Simulation summary

| Crystal | Space group | Case | Method | Remark | Result |
|---|---|---|---|---|---|
| La3PtSi3 | P-1 | neutral Pt interstitial, 28-atom cell | SG4 | - | electronic density of states near the Fermi level (within about 0.4 eV) 0.679 states/eV per atom |
| Hf3S4Te2 | C2/m, #12 | Nb at the Hf position (Nb_Hf) (5-fold site), 1 out of 9 | r²SCAN+D3(BJ) | - | electronic density of states near the Fermi level (within about 0.4 eV) 0.259 states/eV per atom |
| V2CS | R-3m, #166 | P at the S position (P_S), 1 out of 7 | HISS | - | electronic density of states near the Fermi level (within about 0.4 eV) 0.387 states/eV per atom |
| Sn3Sc4 | I-43d, #220 | - | r²SCAN | doubtful: the average over energy may be far from the value at the Fermi level itself, and can even change the other way | electronic density of states near the Fermi level (within about 0.4 eV) 0.601 states/eV per atom |
| SnSi8C | Cm | - | BLYP | - | electronic density of states near the Fermi level (within about 0.4 eV) 0.120 states/eV per atom |
| Pt2AgSe4 | I41/amd | Sb substituting for Pt, 1 in 8 | MS-PBEl | - | electronic density of states near the Fermi level (within about 0.4 eV) 0.450 states/eV per atom |
| Zn3Pt | Pm-3m, #221 | - | LDA | - | electronic density of states near the Fermi level (within about 0.4 eV) 0.299 states/eV per atom |
| Co4RhTa | F-43m, #216 | Ni at the Co position (Ni_Co), 1 out of 16 | HSE06 | doubtful: the cells may be in different spin or electronic states, so their differences needn't come from the stated change | electronic density of states near the Fermi level (within about 0.4 eV) 0.315 states/eV per atom; electron spin polarization in an energy window around E_F -21.37 %; net spin magnetization integrated over the cell 30.55 μ_B; maximum atom-resolved spin moment 2.193 μ_B |